Computed values

- rhombohedral Hf4IrNi2Zn (R-3m, #166): DFT-r2SCAN density of states within about 0.4 eV of the Fermi level 0.599 states/eV per atom
- orthorhombic CaMgPb2P4 (P2221, #17), (2,2) superlattice: DFT-PBEsol hole mass (harmonic mean over directions) 0.294 m_e
- PtRhCo8 (P21/m), 2 + 2 superlattice: DFT-PBEsol density 11.30 g/cm³, mean distance to the nearest neighbour 2.451 Å, lattice constant a 5.635 Å, lattice constant b 3.559 Å, lattice constant c 11.27 Å, β of the conventional cell 90.01 °
- monoclinic TaTiSi2 (P21/m, #11), (4,4) superlattice: DFT-r2SCAN formation energy -0.62 eV/atom
- hexagonal NbMoNi6 (P-6m2, #187), (1,1) superlattice: DFT (LDA) density of states within about 0.4 eV of the Fermi level 0.807 states/eV per atom
- orthorhombic Ba2Sr2SeSTe2 (Pmm2, #25), (1,1) superlattice: DFT-r2SCAN formation energy -2.19 eV/atom
- rhombohedral Zr2Fe3W (R-3m, #166): PET-OMat-S (machine-learned potential) bulk modulus 159 GPa
- orthorhombic platinum digermanide (PtGe2) (Pnnm, #58): r2SCAN+rVV10 density of states within about 0.4 eV of the Fermi level 0.352 states/eV per atom
- rhombohedral Sc4RuCuAgGa (R3m, #160), (1,1) superlattice: DFT-PBEsol formation energy -0.48 eV/atom
- B1 indium phosphide: DFT-r2SCAN lattice constant a 5.497 Å, density 5.829 g/cm³, mean distance to the nearest neighbour 2.749 Å, mean distance from P to its 6 nearest neighbours 2.749 Å; vs experimental value: InP (cubic, F-43m): density 4.81 g/cm³ (300 K)
- WPtRhCo (Pma2), 2 + 2 superlattice: optPBE-vdW (remark: doubtful: it includes the strain energy of another functional's geometry) formation energy -0.16 eV/atom
- orthorhombic Mn3Fe3Co2 (Pmm2, #25), (1,1) superlattice: DFT-HSE06 (remark: doubtful: the average over energy may be far from the value at the Fermi level itself, and can even change the other way) density of states within about 0.4 eV of the Fermi level 0.599 states/eV per atom